Q: What does PBEsol give for Si: the Si(001) surface with 1 B and 2 Ga added, structure abf0f1?
A: The energy from the start is -3.08 eV.